Simulation summary

H-Si(100) surface (2×1, 1 H on each dimer atom), etch step (*Si)2(*SiH)SnF + HF(g) → (*Si)2SnF2 + *SiH2 (HF breaking the Sn-Si dimer bond; Sn in place of the reacting Si atom), 1.18 nm² surface cell
functional: r2SCAN+rVV10
change in outward dipole moment per cell from the initial surface to the transition state: 0.04 e Å
partial atomic charge (Hirshfeld) of the reacting Sn in the transition structure: 0.40 e
partial atomic charge (Hirshfeld) of the reacting Si in the transition structure: 0.01 e
partial atomic charge (Hirshfeld) of the reacting F in the transition structure: -0.15 e
partial atomic charge (Hirshfeld) of the reacting H in the transition structure: 0.06 e
shift in the cell's outward dipole moment in the adsorbed-product state, referenced to the surface before the step: -0.08 e Å

fluorine-covered α-cristobalite SiO$_{2}$(101) at 4.9 F atoms/nm², etch step (*O)3SiF + CHF3(g) → (*O)2SiF2 + *OCHF2 (CHF3 breaking the Si-O back bond), 1.63 nm² surface cell
functional: r2SCAN+rVV10
shift in the cell's outward dipole moment in the adsorbed-product state, referenced to the surface before the step: 0.12 e Å

Cl-Ge(100) surface (2×1, 1 Cl on each dimer atom), etch step (*Ge)2(*GeCl)GeCl + HF(g) → (*Ge)2(*GeCl)GeF + HCl(g) (HF replacing Cl), 1.28 nm² surface cell
functional: r2SCAN+rVV10
change in outward dipole moment per cell from the initial surface to the transition state: 0.04 e Å
partial atomic charge (Hirshfeld) of the reacting Ge in the transition structure: 0.17 e
partial atomic charge (Hirshfeld) of the reacting Cl in the transition structure: -0.17 e
partial atomic charge (Hirshfeld) of the reacting F in the transition structure: -0.11 e
partial atomic charge (Hirshfeld) of the reacting H in the transition structure: 0.11 e
change in outward dipole moment per cell after the reaction step and removal of any gaseous product, relative to the surface before the step: -0.05 e Å

NH$_{2}$/NH-terminated a-Si$_{3}$N$_{4}$ (4.3 NH$_{2}$ nm⁻², 4.3 NH nm⁻²), etch step (*N)2(*NH)SiF + H2O(g) → (*N)(*NH)SiF(OH) + *NH (H2O breaking the Si-N back bond (to *N)), Si center, neighbors before reaction F (1.61 Å), N (1.70 Å), N (1.78 Å) and N (1.82 Å), scission of the 1.82 Å bond, 1.16 nm² cell
functional: r2SCAN+rVV10
remark: its edge-sharing tetrahedra may be unusually reactive; one patch of a glass that a learned potential made; one site of one small amorphous model; the surface is metastable, as it has a lower form
shift in the cell's outward dipole moment in the adsorbed-product state, referenced to the surface before the step: -0.13 e Å

Si0.5Ge0.5(100)-(2×1), with one H on each dimer atom, etch step (*Ge)Si(OH)3 + H2O(g) → *GeH + Si(OH)4(g) (H2O breaking the last Si-Ge back bond; once the site has reacted with 2 H2O), at the Si that starts bonded to O at 1.63, O at 1.64, O at 1.64 and Ge at 2.39 Å, whose 2.39 Å bond breaks, 1.22 nm² cell
functional: r2SCAN+rVV10
remark: may include the relief of strain in an etched pit; one random arrangement of the alloy
change in outward dipole moment per cell after the reaction step and removal of any gaseous product, relative to the surface before the step: 0.05 e Å